cubic AsGa, Si_{Ga}–V_{Ga} complex, charge 0, spin 1, about C1 symmetry, nucleus: As with 3 Ga at 2.45 to 2.46 Å, with the most spin by PBEsol on HSE06 geometries (remark: the ground state is unsure; the isotropic part lacks core polarization; in a test radical the isotropic part was over 25% off the all-electron value) -> A_iso(⁷⁵As) 100 MHz, ⁷⁵As dipolar hyperfine coupling A_dip (A∥ = A_iso + 2A_dip) 56.4 MHz